Crystal, Symmetry, Theory, Theoretical band gap E_g [eV]
TaWMo2P4, Fmm2, vdW-DF2, 0.00
In5AlN6, P-4m2, HSE06, 0.96